Calculated properties

HSE06 on r²SCAN geometries gives a Ga atom (bonded to 4 O; 2.48 Å from the defect) at interstitial H (charge -1; as a hydroxyl; nearest metals Ga at 2.5 Å, In at 2.6 Å, Ga at 2.8 Å, In at 2.9 Å and Ga at 2.9 Å) in amorphous In-Ga oxide (In:Ga = 1:2) (remark: such values missed their lab check; a learned potential made the glass; metals trap two of the electrons, and in HSE06 such forms are almost never as stable as charge +1; includes a lasting rearrangement of the glass) a ⁷¹Ga quadrupole coupling constant (C_Q) of 18.6 MHz.
r2SCAN predicts that a Ga atom (with a share of the trapped electrons; neighbours O at 1.91, 1.93 and 1.94 Å; nearest metal Ga at 2.45 Å; 1.86 Å from the defect) at an O vacancy (charge 0; the missing O was bonded to 3 Ga; nearest metals Ga at 1.4 Å, Ga at 1.9 Å, Ga at 2.3 Å, In at 3.4 Å and Ga at 3.7 Å) in In-Ga-O in the amorphous phase (In:Ga at. ratio 1:1) (remark: such values missed their lab check; a learned potential made the glass) has a ⁷¹Ga quadrupole coupling constant (C_Q) of -22.9 MHz and a η (EFG) of 0.53.
LAK on r²SCAN geometries predicts that a Ga atom (bonded to 4 O; 3.31 Å from the defect) at an O vacancy holding two H (charge +2; as one H on metal and a hydroxyl; the missing O was bonded to 2 Ga and 1 Zn; nearest metals Ga at 1.9 Å, Ga at 2.2 Å, Zn at 2.6 Å, Ga at 3.0 Å and Ga at 3.6 Å) in amorphous In-Ga-Zn oxide (In:Ga:Zn = 1:4:1) (remark: such values missed their lab check; a learned potential made the glass; the sign means little, as η is near 1) has a ⁷¹Ga quadrupole coupling constant (C_Q) of -18.9 MHz.
HSE06 on r²SCAN geometries gives a Ga atom (bonded to 5 O; to 4 O without the defect; 3.76 Å from the defect) at an O vacancy with two H 4.0 and 5.8 Å away (charge +2; as one H on metal and a hydroxyl; the missing O was bonded to 3 Ga; the metals nearest to the vacant site are Ga at 2.1 Å, Ga at 2.2 Å, Ga at 2.6 Å, Ga at 2.8 Å and Ga at 3.0 Å) in amorphous In-Ga oxide (In:Ga = 1:5) (remark: such values missed their lab check; a learned potential made the glass; includes a lasting rearrangement of the glass) a ⁷¹Ga quadrupole coupling constant (C_Q) of 16.6 MHz.
r2SCAN predicts that a Ga atom (bonded to 4 O; 2.96 Å from the defect) at interstitial H (charge +1; as a hydroxyl; nearest metals Ga at 2.4 Å, Ga at 2.5 Å, Ga at 2.7 Å, Ga at 3.0 Å and Ga at 3.5 Å) in amorphous Ga2O3 (remark: such values missed their lab check; a learned potential made the glass; includes a lasting rearrangement of the glass; the sign means little, as η is near 1) has a ⁷¹Ga quadrupole coupling constant (C_Q) of 18.4 MHz and a η (EFG) of 0.92.
HSE06 on r²SCAN geometries gives a Ga atom (bonded to 4 O; 3.68 Å from the defect) at an O vacancy holding one H (charge +1; as H on metal; the missing O was bonded to 1 In, 1 Ga and 2 Zn; nearest metals In at 2.0 Å, Zn at 2.1 Å, Zn at 2.3 Å, Ga at 2.5 Å and In at 3.6 Å) in amorphous mixed oxide of indium, gallium and zinc in the atomic proportions 3:2:1 (remark: such values missed their lab check; a learned potential made the glass; includes a lasting rearrangement of the glass) a ⁷¹Ga quadrupole coupling constant (C_Q) of 4.5 MHz.
r2SCAN gives a Ga atom (bonded to 4 O; to 5 O without the defect; 2.17 Å from the defect) at an O vacancy (charge +2; the missing O was bonded to 1 In and 2 Ga; nearest metals Ga at 2.2 Å, In at 2.2 Å, Ga at 2.8 Å, Zn at 3.0 Å and In at 3.1 Å) in amorphous mixed oxide of indium, gallium and zinc in the atomic proportions 2:3:1 (remark: such values missed their lab check; a learned potential made the glass) a ⁷¹Ga quadrupole coupling constant (C_Q) of 24.2 MHz and a η (EFG) of 0.44.
HSE06 on r²SCAN geometries predicts that a Ga atom (neighbours O at 1.83, 1.85, 1.86 and 1.98 Å; nearest metal Zn at 3.01 Å; 3.7 Å from the defect) at interstitial H (charge +1; as a hydroxyl; nearest metals Ga at 2.4 Å, Zn at 2.4 Å, Ga at 3.0 Å, Zn at 3.1 Å and Zn at 3.5 Å) in Ga-Zn-O in the amorphous phase (Ga:Zn at. ratio 1:1) (remark: such values missed their lab check; a learned potential made the glass) has a ⁷¹Ga quadrupole coupling constant (C_Q) of 23.4 MHz and a η (EFG) of 0.66.